First-principles data

Ag3RhPt5 in Fmm2 by r²SCAN → transverse sound velocity v_t of the polycrystalline aggregate 1.913 km/s, Debye temperature Θ_D from the average sound velocity 256.2 K
LaPbO2Cl in P21/m by GGA-PBEsol → transverse sound velocity v_t of the polycrystalline aggregate 1.617 km/s, Debye temperature Θ_D from the average sound velocity 192.1 K
Zn5Te2SSe2 in P1 by PET-MAD-S 1.6 (machine-learned potential) → transverse sound velocity v_t of the polycrystalline aggregate 2.298 km/s, Debye temperature Θ_D from the average sound velocity 263.8 K
Sr2BaCa3N2Sb2 in Fmmm by r²SCAN → transverse sound velocity v_t of the polycrystalline aggregate 3.112 km/s, Debye temperature Θ_D from the average sound velocity 343.3 K
RbKZnSi in Amm2 by GGA-PBEsol → transverse sound velocity v_t of the polycrystalline aggregate 1.695 km/s, Debye temperature Θ_D from the average sound velocity 178.6 K
K2HfH4F2 in Amm2 by GGA-PBEsol → transverse sound velocity v_t of the polycrystalline aggregate 2.556 km/s, Debye temperature Θ_D from the average sound velocity 364.1 K
Co6SiGe3 in Cm by MACE-MPA-0 (machine-learned potential) → transverse sound velocity v_t of the polycrystalline aggregate 2.838 km/s, Debye temperature Θ_D from the average sound velocity 407.9 K
ScBi3O6 in P21/c by GGA-PBEsol → transverse sound velocity v_t of the polycrystalline aggregate 2.435 km/s, Debye temperature Θ_D from the average sound velocity 333.5 K
Y3Sc3C2 in C2 by r²SCAN → transverse sound velocity v_t of the polycrystalline aggregate 3.136 km/s, Debye temperature Θ_D from the average sound velocity 366.7 K
HfTiV3Mo2 in C2/m by PET-MAD-S 1.6 (machine-learned potential) → transverse sound velocity v_t of the polycrystalline aggregate 1.871 km/s, Debye temperature Θ_D from the average sound velocity 252.4 K
Mg2PdAu3Zn10 in Cm by PET-MAD-S 1.6 (machine-learned potential) → transverse sound velocity v_t of the polycrystalline aggregate 1.840 km/s, Debye temperature Θ_D from the average sound velocity 244.6 K
Sn3PbO8 in Pm by MACE-MPA-0 (machine-learned potential) (remark: doubtful: it relaxed to a cell whose proportions differ from the given one's by over 8%) → transverse sound velocity v_t of the polycrystalline aggregate 2.318 km/s, Debye temperature Θ_D from the average sound velocity 324.1 K
Hf3VN in Cmcm by GGA-PBEsol → transverse sound velocity v_t of the polycrystalline aggregate 2.327 km/s, Debye temperature Θ_D from the average sound velocity 307.3 K
Ni2Pd2Cu in Cmcm by MACE-MPA-0 (machine-learned potential) → transverse sound velocity v_t of the polycrystalline aggregate 2.466 km/s, Debye temperature Θ_D from the average sound velocity 349.9 K
BaLaSr2Zn in Cmcm by SevenNet-l3i5 (machine-learned potential) → transverse sound velocity v_t of the polycrystalline aggregate 1.571 km/s, Debye temperature Θ_D from the average sound velocity 148.3 K
CuAgAl2STe3 in P1 by MACE-MPA-0 (machine-learned potential) → transverse sound velocity v_t of the polycrystalline aggregate 1.964 km/s, Debye temperature Θ_D from the average sound velocity 217.7 K
Ta2Nb2Pt5 in Immm by PET-OMat-S (machine-learned potential) → transverse sound velocity v_t of the polycrystalline aggregate 1.949 km/s, Debye temperature Θ_D from the average sound velocity 256.4 K
Nb2Pt2S6TeSe in Cm by r2SCAN+D3(BJ) → transverse sound velocity v_t of the polycrystalline aggregate 2.150 km/s, Debye temperature Θ_D from the average sound velocity 260.9 K
Ta3NbMn2In2 in I4/mmm by MACE-MPA-0 (machine-learned potential) → transverse sound velocity v_t of the polycrystalline aggregate 1.729 km/s, Debye temperature Θ_D from the average sound velocity 225.8 K
Zn3Cd3Sn5GeAs12 in P1 by MACE-MPA-0 (machine-learned potential) → transverse sound velocity v_t of the polycrystalline aggregate 1.905 km/s, Debye temperature Θ_D from the average sound velocity 211.5 K
Hf2Ta3NbW2Si4 in Pm by r²SCAN → transverse sound velocity v_t of the polycrystalline aggregate 3.042 km/s, Debye temperature Θ_D from the average sound velocity 398.6 K
HfTa4C2N2 in C2/m by PET-OMAD-S (machine-learned potential) → transverse sound velocity v_t of the polycrystalline aggregate 3.007 km/s, Debye temperature Θ_D from the average sound velocity 437.0 K
HfGeO4 in P4/nbm by GGA-PBEsol → transverse sound velocity v_t of the polycrystalline aggregate 3.029 km/s, Debye temperature Θ_D from the average sound velocity 469.9 K
Sc4HfTi3Ir6 in Cm by PET-MAD-S 1.6 (machine-learned potential) → transverse sound velocity v_t of the polycrystalline aggregate 2.395 km/s, Debye temperature Θ_D from the average sound velocity 304.6 K
BaHBrCl in Pm by GGA-PBEsol → transverse sound velocity v_t of the polycrystalline aggregate 1.568 km/s, Debye temperature Θ_D from the average sound velocity 177.7 K
Li2SnS2O in P1 by MACE-MPA-0+D3(BJ) (machine-learned potential) → transverse sound velocity v_t of the polycrystalline aggregate 2.291 km/s, Debye temperature Θ_D from the average sound velocity 292.3 K
Pd4Ag3AuZn2 in Amm2 by PET-OMAD-S (machine-learned potential) → transverse sound velocity v_t of the polycrystalline aggregate 2.030 km/s, Debye temperature Θ_D from the average sound velocity 275.3 K
Lu2S3O in Cm by HSE → transverse sound velocity v_t of the polycrystalline aggregate 2.300 km/s, Debye temperature Θ_D from the average sound velocity 282.3 K
CdHg6SeTeS5 in Cm by GGA-PBEsol → transverse sound velocity v_t of the polycrystalline aggregate 1.427 km/s, Debye temperature Θ_D from the average sound velocity 159.9 K
Hf8Ni4As3P in Cm by MACE-MPA-0 (machine-learned potential) → transverse sound velocity v_t of the polycrystalline aggregate 2.425 km/s, Debye temperature Θ_D from the average sound velocity 314.2 K
MnNi3Te3Se in R3m by MACE-MPA-0 (machine-learned potential) → transverse sound velocity v_t of the polycrystalline aggregate 1.720 km/s, Debye temperature Θ_D from the average sound velocity 204.1 K
In4Ga4SeSTe6 in Pm by PET-MAD-S 1.6 (machine-learned potential) → transverse sound velocity v_t of the polycrystalline aggregate 1.673 km/s, Debye temperature Θ_D from the average sound velocity 187.0 K